In3AuAl3Ge2 (space group P-62m), -2.4% biaxial strain in the (10-10) plane
functional: DFT-PBEsol
average DOS within approximately ±0.2 eV of the Fermi level: 0.347 states/eV per atom
average in-plane stress (tensile positive): -1.580 GPa

Ti$_5$Pb (space group Cmmm, No. 65)
functional: OFR2
average DOS within approximately ±0.2 eV of the Fermi level: 1.200 states/eV per atom

PdAu$_2$F$_5$ (space group C2/m, No. 12), +2% strain applied along the [100] axis
functional: DFT (LDA)
remark: doubtful
average DOS within approximately ±0.2 eV of the Fermi level: 0.362 states/eV per atom

IrNi5 (space group C2/m), +1.6% uniaxial strain along [001], other dimensions held
functional: DFT-r2SCAN
average DOS within approximately ±0.2 eV of the Fermi level: 1.155 states/eV per atom
spin polarisation near the Fermi level: -67.22 %
largest atomic spin magnetic moment: 0.869 μB

RuIrCu2Al2 (space group Fmm2)
functional: optB88-vdW
average DOS within approximately ±0.2 eV of the Fermi level: 0.555 states/eV per atom

BaAuAg (space group C2/m, No. 12), -0.75% strain applied along the [100] axis
functional: DFT-PBEsol
average DOS within approximately ±0.2 eV of the Fermi level: 0.401 states/eV per atom
E(ε) − E(0): 0.201 meV/atom
stress along the uniaxial loading direction (positive for tension): -0.350 GPa

Ti$_2$InN (space group R-3m, No. 166)
functional: optB88-vdW
average DOS within approximately ±0.2 eV of the Fermi level: 0.693 states/eV per atom
average Fermi velocity: 2.484 10⁵ m/s

Ag$_3$LaZr$_2$ (space group P4/mmm, No. 123)
functional: DFT-r2SCAN
average DOS within approximately ±0.2 eV of the Fermi level: 1.090 states/eV per atom

Hf3TaBi2As2 (space group P3m1), on the lattice of Hf3ZrBi2As2
functional: optB88-vdW
average DOS within approximately ±0.2 eV of the Fermi level: 0.393 states/eV per atom

Sn$_3$S$_2$Te$_4$ (space group P3m1, No. 156), +4.5% strain applied along the [11-20] axis
functional: vdW-DF-C09
average DOS within approximately ±0.2 eV of the Fermi level: 0.501 states/eV per atom

YSn$_2$ (space group Cmcm, No. 63), -1.2% isotropic strain within the (001) plane
functional: DFT (LDA)
average DOS within approximately ±0.2 eV of the Fermi level: 0.417 states/eV per atom
E(ε) − E(0): 2.807 meV/atom
average in-plane stress (tensile positive): -1.498 GPa

PtTe (space group P63/mmc), on the lattice of MgTe
functional: DFT-r2SCAN
average DOS within approximately ±0.2 eV of the Fermi level: 0.661 states/eV per atom
average Fermi velocity: 5.223 10⁵ m/s